Relaxed structures from a DFT study of Cu on Ga's site in GaP (F-43m)

They can include metastable forms, forms that only their symmetry keeps from distorting, and reference structures, such as a clean host or a free molecule. Many lattices were held, and may come from another functional. Learned potentials proposed many of the starting structures, and made any amorphous part.

A supercell with the defect (1 Cu, 107 Ga and 108 P atoms, charge -2), relaxed in r2SCAN:
216
Lattice="0 0 16.3558 0 16.3559 0 -16.3559 0 0" pbc="T T T"
Ga -5.449 0.002 0.001
Ga 0 0.003 0
Ga -13.633 2.726 0
Ga -8.178 2.727 0
Ga -2.723 2.726 0
Ga 0 5.449 0
Ga -10.907 5.451 0.001
Ga -5.449 5.45 -0.001
Ga -13.632 8.176 0.001
Ga -8.178 8.176 0
Ga -2.724 8.175 -0.001
Ga -10.906 10.904 0
Ga -5.45 10.904 0
Ga -0.001 10.904 0
Ga -8.178 13.632 0
Ga -2.725 13.633 0.001
P -14.994 1.364 1.366
P -9.539 1.363 1.36
P -4.087 1.362 1.366
P -12.269 4.09 1.365
P -6.816 4.089 1.361
P -1.362 4.087 1.367
P -14.992 6.813 1.366
P -9.542 6.815 1.364
P -4.089 6.814 1.362
P -12.267 9.54 1.364
P -6.815 9.541 1.363
P -1.363 9.542 1.361
P -14.993 12.265 1.36
P -9.541 12.267 1.363
P -4.089 12.268 1.364
P -12.267 14.993 1.361
P -6.814 14.993 1.364
P -1.364 14.995 1.365
Ga -13.629 -0.001 2.732
Ga -8.177 0.002 2.728
Ga -2.712 0.013 2.742
Ga -10.905 2.722 2.727
Ga -5.45 2.731 2.728
Ga 0 2.726 2.746
Ga -13.643 5.439 2.742
Ga -8.178 5.45 2.729
Ga -2.726 5.452 2.734
Ga -10.909 8.173 2.731
Ga -5.45 8.176 2.728
Ga -0.005 8.176 2.728
Ga -13.632 10.903 2.728
Ga -8.178 10.904 2.728
Ga -2.724 10.904 2.729
Ga -16.352 13.631 2.727
Ga -10.905 13.631 2.727
Ga -5.447 13.635 2.731
P -12.264 1.366 4.085
P -6.812 1.362 4.091
P -1.359 1.366 4.109
P -14.996 4.085 4.109
P -9.543 4.089 4.091
P -4.091 4.084 4.088
P -12.27 6.811 4.092
P -6.816 6.815 4.089
P -1.359 6.816 4.087
P -14.992 9.538 4.091
P -9.542 9.54 4.089
P -4.089 9.541 4.089
P -12.267 12.266 4.088
P -6.814 12.268 4.089
P -1.363 12.269 4.091
P -14.996 14.99 4.085
P -9.539 14.993 4.088
P -4.085 14.996 4.093
Ga -16.307 0.036 5.488
Ga -10.911 -0.001 5.451
Ga -5.436 0.014 5.466
Ga -13.666 2.677 5.488
Ga -8.178 2.726 5.455
Ga -2.688 2.774 5.49
Ga -10.92 5.439 5.465
Ga -0.048 5.414 5.49
Ga -5.444 5.452 5.452
Ga -13.643 8.162 5.465
Ga -8.179 8.175 5.454
Ga -2.726 8.17 5.452
Ga -10.906 10.903 5.453
Ga -5.449 10.905 5.454
Ga 0 10.904 5.455
Ga -13.629 13.637 5.451
Ga -8.177 13.633 5.453
Ga -2.712 13.646 5.465
P -9.545 1.364 6.816
P -4.069 1.366 6.819
P -12.287 4.086 6.818
P -6.811 4.088 6.816
P -14.996 6.795 6.818
P -9.543 6.813 6.814
P -4.091 6.817 6.819
P -12.269 9.539 6.814
P -6.816 9.543 6.815
P -1.361 9.537 6.816
P -14.994 12.271 6.816
P -9.539 12.265 6.814
P -4.087 12.269 6.814
P -12.265 14.991 6.817
P -6.812 14.995 6.814
P -1.36 15.013 6.818
P -15.047 1.417 6.866
P -1.308 4.034 6.87
Ga -13.668 0.038 8.128
Ga -2.688 5.414 8.13
Ga -8.178 0.003 8.178
Ga -2.69 0.036 8.227
Ga -10.925 2.727 8.177
Ga -5.431 2.726 8.178
Cu 0 2.726 8.178
Ga -13.666 5.416 8.227
Ga -8.178 5.449 8.178
Ga -10.905 8.177 8.182
Ga -5.45 8.176 8.173
Ga 0 8.157 8.178
Ga -13.633 10.904 8.178
Ga -8.178 10.904 8.177
Ga -2.723 10.904 8.178
Ga -10.906 13.632 8.172
Ga -5.451 13.631 8.182
Ga 0 13.651 8.177
P -12.288 1.368 9.536
P -6.811 1.364 9.54
P -1.312 1.417 9.487
P -15.047 4.038 9.487
P -9.545 4.088 9.54
P -4.069 4.085 9.538
P -12.264 6.819 9.538
P -6.812 6.813 9.541
P -1.359 6.795 9.538
P -14.994 9.538 9.54
P -9.539 9.544 9.541
P -4.087 9.538 9.541
P -12.27 12.271 9.541
P -6.818 12.265 9.541
P -1.362 12.271 9.54
P -14.998 15.015 9.536
P -9.545 14.996 9.541
P -4.093 14.99 9.538
Ga -10.921 0.015 10.889
Ga -5.446 -0.001 10.905
Ga -0.05 0.038 10.866
Ga -8.178 2.726 10.901
Ga -2.69 2.677 10.868
Ga -13.668 2.776 10.866
Ga -16.307 5.416 10.868
Ga -5.436 5.438 10.89
Ga -10.911 5.453 10.905
Ga -13.629 8.172 10.904
Ga -8.177 8.175 10.902
Ga -2.712 8.162 10.89
Ga -10.907 10.906 10.901
Ga -5.449 10.903 10.902
Ga 0 10.904 10.901
Ga -13.645 13.648 10.889
Ga -8.18 13.633 10.902
Ga -2.727 13.637 10.905
P -14.998 1.368 12.245
P -1.36 4.086 12.247
P -9.545 1.363 12.264
P -4.093 1.366 12.27
P -12.265 4.087 12.269
P -6.813 4.09 12.265
P -14.996 6.819 12.27
P -9.539 6.816 12.267
P -4.085 6.811 12.263
P -12.267 9.543 12.267
P -6.814 9.54 12.267
P -1.364 9.538 12.265
P -14.993 12.271 12.264
P -9.542 12.268 12.266
P -4.09 12.265 12.267
P -12.272 14.998 12.262
P -6.817 14.993 12.267
P -1.361 14.991 12.269
Ga -13.645 0.015 13.612
Ga -8.18 0.002 13.627
Ga -2.727 -0.001 13.623
Ga -10.906 2.731 13.628
Ga -5.451 2.722 13.629
Ga 0 2.726 13.609
Ga -2.713 5.438 13.614
Ga -13.629 5.453 13.623
Ga -8.177 5.451 13.627
Ga -16.352 8.177 13.629
Ga -10.905 8.177 13.628
Ga -5.447 8.173 13.625
Ga -13.632 10.906 13.626
Ga -8.178 10.904 13.628
Ga -2.725 10.903 13.627
Ga -10.91 13.636 13.624
Ga -5.451 13.631 13.628
Ga -0.006 13.632 13.628
P -12.27 1.363 14.989
P -6.818 1.363 14.995
P -1.362 1.364 14.989
P -14.994 4.088 14.989
P -9.539 4.089 14.995
P -4.087 4.089 14.99
P -12.267 6.816 14.994
P -6.814 6.815 14.992
P -1.363 6.813 14.99
P -14.993 9.544 14.995
P -9.541 9.541 14.993
P -4.089 9.54 14.992
P -12.267 12.268 14.991
P -6.815 12.267 14.993
P -1.364 12.265 14.995
P -14.993 14.995 14.989
P -9.542 14.993 14.991
P -4.09 14.993 14.994
Ga -10.907 0.002 16.354
Ga -13.632 13.633 16.354
